Calculated properties

formula & symmetry & functional & result \\
\hline
PtCs2Te2 & Immm, #71 & r2SCAN+rVV10 & density 6.35 g/cm³; energy above competing phases -49 meV/atom; cohesive energy 3.52 eV/atom \\
GeNb2Te4 & P2_1/c, #14 & r2SCAN+rVV10 & density 6.86 g/cm³; energy above competing phases -24 meV/atom; cohesive energy 4.49 eV/atom \\
SnPt2Sc2 & Immm, #71 & r2SCAN meta-GGA & density 10.24 g/cm³; energy above competing phases 133 meV/atom; cohesive energy 5.59 eV/atom; states at Fermi level 0.51 per eV per atom \\
AlAuLa & Pnma, #62 & r2SCAN meta-GGA & density 8.67 g/cm³; cohesive energy 4.44 eV/atom; states at Fermi level 0.82 per eV per atom \\